{"formula": "chlorine interstitial (Cl_i) in amorphous In-Ga oxide with In:Ga = 1:5", "case": "relative to ½Cl2 with E_F at the conduction band minimum, for a site whose q = -1 configuration is chloride, Cl bridging Ga at 2.51 Å and In at 2.64 Å", "xc": "r2SCAN", "remark": "a learned potential made the glass; not checked against measurements; one site in one model", "E_f (q = -1) [eV]": -0.70}
{"formula": "otherwise H-passivated Si(110) surface", "case": "reaction PH2C(CH3)3(g) → PHC(CH3)3* + H* (dissociative adsorption) at two bonded surface atoms (bare Si and bare Si), surface supercell of 1.25 nm²", "xc": "r2SCAN+rVV10", "bond distance of the new P-Si bond in the product state [Å]": 2.28, "bond distance of the new H-Si bond in the product state [Å]": 1.49}
{"formula": "the aqueous cleavage of the Si-N bond of Si(SiH3)(NH2)2-NHSiH3 (a cluster model of silicon-rich nitride) by H3PO4", "case": "3 further explicit waters, etchant at 1 mol/L, associative path", "xc": "r2SCAN-D4/SMD//B3LYP-D4", "remark": "this method missed its lab check; the change with temperature is unreliable; probably overstates the barrier, as another protonated group would leave first; ωB97M-V's Si-N barriers are far below those from measured etch rates", "log10 of the reaction rate per bond in 1/s from the Eyring equation at 80 °C with 1 M etchant": 3.9, "log10 of the reaction rate per bond in 1/s from the Eyring equation at 160 °C with 1 M etchant": 5.3}
{"formula": "neutral Y atom interacting with a neutral Re atom in vacuum", "case": "lowest-energy state found, separate α and β spatial orbitals", "xc": "scalar-relativistic MP2", "remark": "unlike r2SCAN's", "net number of unpaired spins at a separation of 1.8 Å": 0.00, "net number of unpaired spins at a separation of 2.2 Å": 0.00}